Calculated properties

Within TASK, interstitial O near the interface of amorphous Al2O3 on amorphous InGaZn4O7 (4.4 Å into the amorphous Al2O3 from interface 1, bonded to 3 Al at charge +2, bonded to 4 Al at charge -2) (remark: one site in one model; one charge is only metastable; the glass itself may hold the carrier; the defect moves or rebonds away from this site; its depth differs with its charge; the same calculation in HSE06 missed its lab check) is found to have a Fermi level above the amorphous InGaZn4O7 VBM at which charge states +1 and 0 have equal formation energy of -0.15 eV.